Simulation summary

## Bi3Sb5S6Se6, sheet
r2SCAN+rVV10 results
remark: doubtful: it includes the strain energy of another functional's geometry
ΔH_f: -0.31 eV/atom

## TaNb3 in Fm-3m, (110) surface, 6.9 Å film
WC results
D(E) averaged from about 0.2 eV below to about 0.2 eV above E_F: 1.331 states/eV per atom

## Pt3S2Se4 in Cm, no. 8
DFT (LDA) results
separation of the closest pair of atoms: 2.393 angstrom

## B11 AgTi in P4/nmm, no. 129, (100) slab, 4.3 Å film
RPBE results
D(E) averaged from about 0.2 eV below to about 0.2 eV above E_F: 1.357 states/eV per atom

## AlCo in P-6m2, no. 187, (11-20) slab, 8.1 Å film
DFT-PBEsol results
D(E) averaged from about 0.2 eV below to about 0.2 eV above E_F: 0.834 states/eV per atom
spin polarization near the Fermi level: -34.32 %
maximum site-projected spin moment: 1.047 Bohr magnetons

## MgPbSSe in R3m, no. 160, (11-20) slab, 8.0 Å film
optB88-vdW results
calculated smallest valence-to-conduction band gap at the same k-point: 1.858 eV

## Ag2Al3Co in P3m1, no. 156
DFT-PBEsol results
D(E) averaged from about 0.4 eV below to about 0.4 eV above E_F: 0.587 states/eV per atom
spin polarization near the Fermi level: -24.08 %
maximum site-projected spin moment: 0.983 Bohr magnetons

## Ba3HfO9Zr2 in P2/m, no. 10, neutral missing O atom (site 1 of 4), 30-atom cell, from the pure elements
DFT-PBE results
remark: doubtful: it includes the strain energy of another functional's geometry
ΔE_f: 6.69 eV

## molybdenum trioxide (MoO3) in P4/nmm, no. 129
DFT (r2SCAN) results
highest zone-center phonon frequency of the computed cell: 1006 cm-1

## AgCo in P-6m2, no. 187, (11-20) slab, 5.3 Å film
DFT-PBEsol results
surface energy per unit area: 1.34 J/m²

## Al2AsGaP2 in P3m1, no. 156, (11-20) slab, 5.9 Å film
DFT-PBEsol results
surface energy per unit area: 0.93 J/m²

## SnPb3I8 in P-3m1
PBE+D3(BJ) results
remark: doubtful
hole eff. mass (directional harmonic avg.): 0.734 m₀